Computed values

| Compound | Space group | System | Theory | Result |
|---|---|---|---|---|
| NaNi(SO4)F | C2/c | - | r2SCAN+U | vibrational contribution to the free energy at 50 K 80 meV per atom; vibrational contribution to the free energy at 100 K 78 meV per atom; vibrational contribution to the free energy at 200 K 68 meV per atom; vibrational contribution to the free energy at 298 K 51 meV per atom; vibrational contribution to the free energy at 600 K -35 meV per atom; vibrational contribution to the free energy at 1000 K -201 meV per atom |
| AlPO4 | I-4 | electrons | HSE06+SOC | Seebeck coefficient (1e+18 cm⁻³ doping, 900 K) -562 μV K⁻¹; Seebeck coefficient (1e+19 cm⁻³ doping, 900 K) -365 μV K⁻¹; Seebeck coefficient (1e+20 cm⁻³ doping, 900 K) -178 μV K⁻¹ |